First-principles data

hexagonal Hf3Zr3PdSb2 (P-62m), biaxially strained by +1.5% in the (0001) plane; DFT-PBEsol (remark: doubtful); energy relative to the unstrained cell 6.732 meV/atom